Calculations on L12 Ni3Pd (Pm-3m) with MEAM (force field) yield a G_Hill of 78.47 GPa, a Hill-averaged Young's modulus of 206.5 GPa, a max. Γ phonon freq. (computed cell) of 278.5 cm-1, an alloy formation energy referenced to the Fm-3m phases of nickel and palladium of 18.16 meV/atom, a Poisson's ratio (Voigt–Reuss–Hill average) of 0.316 and a polycrystalline P-wave velocity of 5.487 km s⁻¹.

With SevenNet-0 (machine-learned potential), we obtain for ordered ZnSe0.5Te0.5 (P3m1, trigonal) a G_Hill of 14.31 GPa, a Hill-averaged Young's modulus of 38.89 GPa, a stiffness matrix element C11 of 65.98 GPa, a stiffness matrix element C12 of 38.66 GPa, a stiffness matrix element C13 of 30.31 GPa and a stiffness matrix element C33 of 83.29 GPa.

With MACE-MPA-0 (machine-learned potential), we obtain for Ba1 Bi4 Hg2 Sr3 (Cm, monoclinic) a G_Hill of 9.32 GPa, a Hill-averaged Young's modulus of 25.17 GPa, a max. Γ phonon freq. (computed cell) of 120.3 cm-1, an energy of mixing ΔE_mix (reference states: Ba2HgBi2 and Sr2HgBi2, both in space group Ibam) of 6.512 meV/atom, a Poisson's ratio (Voigt–Reuss–Hill average) of 0.350 and a polycrystalline P-wave velocity of 2.373 km s⁻¹.

Calculations on TiSnSe4 (Imma) with SevenNet-0 (machine-learned potential) yield a G_Hill of 11.47 GPa and a Hill-averaged Young's modulus of 30.18 GPa.

With MACE-MPA-0 (machine-learned potential), we obtain for Cd2 Hg3 Te6 Zn1 (Cm, monoclinic) a G_Hill of 13.66 GPa, a Hill-averaged Young's modulus of 36.25 GPa, a Poisson's ratio (Voigt–Reuss–Hill average) of 0.327, a polycrystalline P-wave velocity of 2.871 km s⁻¹, a transverse elastic wave velocity in the polycrystal of 1.456 km s⁻¹ and a Debye temperature from elastic constants of 147.7 K.

Calculations on ordered Mg0.8Cd0.2S (I-4m2, tetragonal) with PET-OMAD-S+D3(BJ) (machine-learned potential) yield a G_Hill of 16.07 GPa, a Hill-averaged Young's modulus of 44.28 GPa, a stiffness matrix element C11 of 87.66 GPa, a stiffness matrix element C12 of 39.86 GPa, a stiffness matrix element C13 of 54.76 GPa and a stiffness matrix element C33 of 70.51 GPa.

Calculations on Ge1 Mo1 Si3 W1 (Amm2, orthorhombic) with PET-MAD-S 1.6 (machine-learned potential) yield a G_Hill of 164.6 GPa and a Hill-averaged Young's modulus of 383.1 GPa.

Calculations on Pd3 Pt2 Sr1 (Cmmm, orthorhombic) with MACE-MPA-0 (machine-learned potential) yield a G_Hill of 49.70 GPa, a Hill-averaged Young's modulus of 130.5 GPa, a max. Γ phonon freq. (computed cell) of 187.3 cm-1, an energy of mixing ΔE_mix (reference states: SrPt5 and SrPd5, both in space group P6/mmm) of -24.75 meV/atom, a Poisson's ratio (Voigt–Reuss–Hill average) of 0.313 and a polycrystalline P-wave velocity of 3.979 km s⁻¹.

With SevenNet-l3i5+D3(BJ) (machine-learned potential), we obtain for Mo2 S3 Se3 W1 (Cm, monoclinic) a G_Hill of 30.09 GPa, a Hill-averaged Young's modulus of 77.73 GPa and a Poisson's ratio (Voigt–Reuss–Hill average) of 0.291.

Calculations on Ba2Sn2Hf3ZrO12 (Cm) with MACE-MPA-0+D3(BJ) (machine-learned potential) yield a G_Hill of 59.83 GPa, a Hill-averaged Young's modulus of 158.2 GPa, a max. Γ phonon freq. (computed cell) of 769.1 cm-1, an energy of mixing ΔE_mix (reference states: BaSnZr2O6 and BaSnHf2O6, both in space group Pmm2) of 0.422 meV/atom, a Poisson's ratio (Voigt–Reuss–Hill average) of 0.322 and a polycrystalline P-wave velocity of 5.508 km s⁻¹.

Calculations on C1 Li1 (Immm, orthorhombic) with PBE yield a G_Hill of 28.47 GPa and a Hill-averaged Young's modulus of 69.74 GPa.

With PW91, we obtain for Ga1 In2 Sb3 (Imm2, orthorhombic) (remark: doubtful) a G_Hill of 21.65 GPa, a Hill-averaged Young's modulus of 55.04 GPa, a Poisson's ratio (Voigt–Reuss–Hill average) of 0.271, a hardness (Vickers, empirical estimate) of 3.270 GPa, a polycrystalline P-wave velocity of 3.602 km s⁻¹ and a transverse elastic wave velocity in the polycrystal of 2.019 km s⁻¹.

With MACE-MPA-0 (machine-learned potential), we obtain for ordered Si1.5Ge0.5C (I-4m2, tetragonal) a G_Hill of 65.55 GPa, a Hill-averaged Young's modulus of 170.7 GPa, a stiffness matrix element C11 of 243.8 GPa, a stiffness matrix element C12 of 69.61 GPa, a stiffness matrix element C13 of 111.0 GPa and a stiffness matrix element C33 of 226.1 GPa.

With PBEsol, we obtain for C1 Si2 (Cm, monoclinic) a G_Hill of 89.45 GPa, a Hill-averaged Young's modulus of 221.9 GPa, a Poisson's ratio (Voigt–Reuss–Hill average) of 0.240, a polycrystalline P-wave velocity of 9.612 km s⁻¹, a transverse elastic wave velocity in the polycrystal of 5.619 km s⁻¹ and a Debye temperature from elastic constants of 782.6 K.

With MACE-MPA-0 (machine-learned potential), we obtain for Nb2 O9 Sr3 Ta1 (P-3m1, trigonal) a G_Hill of 75.31 GPa, a Hill-averaged Young's modulus of 197.5 GPa, a max. Γ phonon freq. (computed cell) of 677.5 cm-1, an energy of mixing ΔE_mix (reference states: SrTaO3 and SrNbO3, both in space group Pm-3m) of -7.705 meV/atom, a Poisson's ratio (Voigt–Reuss–Hill average) of 0.311 and a polycrystalline P-wave velocity of 6.585 km s⁻¹.

With MACE-MPA-0+D3(BJ) (machine-learned potential), we obtain for Mo1 Se3 Te1 W1 (C2/m, monoclinic) a G_Hill of 35.03 GPa, a Hill-averaged Young's modulus of 88.68 GPa and a Poisson's ratio (Voigt–Reuss–Hill average) of 0.266.